Q: What does DFT-r2SCAN give for Ti₅ON₃ [R3̄m, rhombohedral]?
A: The volume is 10 Å^3/atom.